{"formula": "rhombohedral Co₂Ag₂Cu", "sg": "R3m", "xc": "GGA-PBEsol", "C13 [GPa]": 94.09, "C33 [GPa]": 251.5, "C44 [GPa]": 48.62, "maximum spin magnetic moment on a single atom [μB]": 1.753, "ν_H": 0.337, "longitudinal acoustic velocity (polycrystalline average) [km s⁻¹]": 4.896}
{"formula": "cubic PdAl₂", "sg": "Fm3̄m", "case": "Ca-for-Pd substitution (CaPd), dopant: Ca, 5%", "xc": "r2SCAN meta-GGA", "average DOS within approximately ±0.4 eV of the Fermi level [states/eV per atom]": 0.333}